DFT results

non-crystalline HfO2 with 6.7 surface OH groups per square nanometer, reaction O-H* + HfCp(NMe2)3 → O-Hf(C5H5)(NMe2)2* + HNMe2 (HfCp(NMe2)3 = (cyclopentadienyl)tris(dimethylamido)hafnium) at a full inhibitor layer of trimethoxy(phenyl)silane (bound by SiPh(OMe)3 + H* → SiC8H11O2* + CH4O; 2.5 per nm²), less one molecule per cell,, A = 1.19 nm² per cell
functional: optB88-vdW//r2SCAN+rVV10
remark: not checked against measurements; a surface atom is drawn up, over an unknown barrier; an unconfirmed saddle; one patch of a glass that a learned potential made; the reference layer relaxed to a lower form; the top may be a constrained point on the way into the layer
transition-state level, with the zero of energy at the separated reactants: -0.02 eV
reaction barrier from the adsorbed state: 1.37 eV
inhibitor-induced shift in transition-state energy (inhibited minus uninhibited surface, each at its best site): 1.71 eV

bare (100) face of TiN, reaction [C3H4F3S]* + MoCl5 → Cl* + [C3H4F3S]MoCl4 at a full inhibitor layer of CF3C2H4SH (bound by CF3C2H4SH → C3H4SF3* + ½ H2; 5.6 per nm²), less one molecule per cell,, A = 1.78 nm², P = 10 Pa
functional: transition-state theory on rev-vdW-DF2//r2SCAN+rVV10
remark: not checked against measurements; from a constrained structure, not a true saddle; the top may be a constrained point on the way into the layer; with estimated vibrations
log10 of the reactive uptake coefficient at 400 °C: -14.9